## PtNiCu2Al6 (P3m1), neutral Al vacancy (site 3 of 6), 30-atom cell
DFT-r2SCAN results
D(E) averaged from about 0.4 eV below to about 0.4 eV above EF: 0.218 states/eV per atom